DFT results

* La2PbSnO6 (P4/mmm, #123): SevenNet-l3i5 (machine-learned potential) average volume per atom 15.9 Å³/atom
* Mg2Pd3O8 (P63mc): PET-OMAD-S (machine-learned potential) G_VRH 52.64 GPa, Young's modulus E in the Hill approximation 139.3 GPa, elastic constant C11 267.2 GPa, elastic constant C12 132.7 GPa, elastic constant C13 86.52 GPa, elastic constant C33 133.8 GPa